Calculated properties

At the r2SCAN with HSE06's shift level, amorphous hafnium oxynitride (HfO1.106N0.596) (remark: a learned potential made the glass) shows a calculated Tauc gap of 3.57 eV and a refractive index at 633 nm of 2.374. At the r2SCAN with HSE06's shift level, a-Te0.8Si0.12Se0.08 (remark: a learned potential made the glass; this method failed a lab check: Tauc gap, between like materials) shows a calculated Tauc gap of 0.672 eV. According to r2SCAN with HSE06's shift, amorphous aluminum hafnium oxynitride (Al0.5Hf0.5O0.968N0.521) (remark: a learned potential made the glass) has a calculated Tauc gap of 3.88 eV and a refractive index at 633 nm of 2.142. At the r2SCAN with HSE06's shift level, amorphous aluminum zirconium oxynitride (Al0.87Zr0.13O0.766N0.532) (remark: a learned potential made the glass) shows a calculated Tauc gap of 4.05 eV and a refractive index at 633 nm of 1.972. According to r2SCAN with HSE06's shift, a-ZrTeOx (Zr:Te = 12:88) (remark: a learned potential made the glass) has a calculated Tauc gap of 3.52 eV and a refractive index at 633 nm of 2.169. According to r2SCAN with HSE06's shift, a-Nb0.78Ta0.15Ti0.07Ox (remark: a learned potential made the glass) has a calculated Tauc gap of 4.21 eV and a refractive index at 633 nm of 2.168. At the r2SCAN with HSE06's shift level, a-Se0.39Ge0.34Sb0.27 (remark: a learned potential made the glass; this method failed a lab check: Tauc gap, between like materials) shows a calculated Tauc gap of 0.482 eV. According to r2SCAN with HSE06's shift, a-Te0.45Se0.42Ge0.13 (remark: a learned potential made the glass; this method failed a lab check: Tauc gap, between like materials) has a calculated Tauc gap of 0.953 eV.